Simulation summary

| Compound | System | Theory | Remark | Principal ²³Na hyperfine coupling constant (smallest in magnitude) [MHz] | ²³Na A-tensor eigenvalue with the second-largest absolute value [MHz] | Largest-magnitude principal value of the ²³Na hyperfine tensor [MHz] |
|---|---|---|---|---|---|---|
| periclase (MgO) | point defect Na_Mg, charge 0, spin 1/2, about Cs symmetry, nucleus: Na with 6 O at 2.17 to 2.23 Å, part of the defect, 2.23 Å from the atom with the most spin | hybrid DFT (HSE06) | HSE06, which gave the structure, may spread the hole too far; its structure isn't quite that of the measured centre; the isotropic part lacks core polarization | -10.4 | -20.7 | -20.7 |